{"compound": "amorphous 80.2ZnO·19.8Al2O3", "method": "r²SCAN+rVV10", "remark": "a learned potential made the glass", "constant-volume specific heat (harmonic approximation, 500 K) [J/g·K]": 0.669, "constant-volume specific heat (harmonic approximation, 600 K) [J/g·K]": 0.693}
{"compound": "amorphous 57SiO2·24CaO·19BaO", "method": "r²SCAN+rVV10", "remark": "a learned potential made the glass", "constant-volume specific heat (harmonic approximation, 100 K) [J/g·K]": 0.246, "constant-volume specific heat (harmonic approximation, 150 K) [J/g·K]": 0.357, "constant-volume specific heat (harmonic approximation, 200 K) [J/g·K]": 0.442, "constant-volume specific heat (harmonic approximation, 250 K) [J/g·K]": 0.510, "constant-volume specific heat (harmonic approximation, 300 K) [J/g·K]": 0.565, "constant-volume specific heat (harmonic approximation, 400 K) [J/g·K]": 0.645}
{"compound": "amorphous 47.3MgO·21.2Al2O3·31.5SiO2", "method": "r²SCAN+rVV10", "remark": "a learned potential made the glass", "constant-volume specific heat (harmonic approximation, 500 K) [J/g·K]": 1.03, "constant-volume specific heat (harmonic approximation, 600 K) [J/g·K]": 1.08}
{"compound": "amorphous Sn66Si20Mg14 oxide", "method": "r²SCAN+rVV10", "remark": "a learned potential made the glass", "constant-volume specific heat (harmonic approximation, 100 K) [J/g·K]": 0.173, "constant-volume specific heat (harmonic approximation, 150 K) [J/g·K]": 0.264, "constant-volume specific heat (harmonic approximation, 200 K) [J/g·K]": 0.337, "constant-volume specific heat (harmonic approximation, 250 K) [J/g·K]": 0.393, "constant-volume specific heat (harmonic approximation, 300 K) [J/g·K]": 0.436, "constant-volume specific heat (harmonic approximation, 400 K) [J/g·K]": 0.494}
{"compound": "amorphous Sb31As13Se56", "method": "r²SCAN+rVV10", "remark": "a learned potential made the glass", "constant-volume specific heat (harmonic approximation, 100 K) [J/g·K]": 0.205, "constant-volume specific heat (harmonic approximation, 150 K) [J/g·K]": 0.236, "constant-volume specific heat (harmonic approximation, 200 K) [J/g·K]": 0.250, "constant-volume specific heat (harmonic approximation, 250 K) [J/g·K]": 0.258, "constant-volume specific heat (harmonic approximation, 300 K) [J/g·K]": 0.262, "constant-volume specific heat (harmonic approximation, 400 K) [J/g·K]": 0.266}
{"compound": "amorphous Hf63Si37 oxide", "method": "r²SCAN+rVV10", "remark": "a learned potential made the glass", "constant-volume specific heat (harmonic approximation, 100 K) [J/g·K]": 0.137, "constant-volume specific heat (harmonic approximation, 150 K) [J/g·K]": 0.204, "constant-volume specific heat (harmonic approximation, 200 K) [J/g·K]": 0.259, "constant-volume specific heat (harmonic approximation, 250 K) [J/g·K]": 0.302, "constant-volume specific heat (harmonic approximation, 300 K) [J/g·K]": 0.336, "constant-volume specific heat (harmonic approximation, 400 K) [J/g·K]": 0.382}
{"compound": "amorphous Hf95Al5 oxide", "method": "r²SCAN+rVV10", "remark": "a learned potential made the glass", "constant-volume specific heat (harmonic approximation, 500 K) [J/g·K]": 0.326, "constant-volume specific heat (harmonic approximation, 600 K) [J/g·K]": 0.337}
{"compound": "Fe72B28 amorphous alloy", "method": "r2SCAN", "remark": "a learned potential made the glass", "constant-volume specific heat (harmonic approximation, 500 K) [J/g·K]": 0.536, "constant-volume specific heat (harmonic approximation, 600 K) [J/g·K]": 0.548}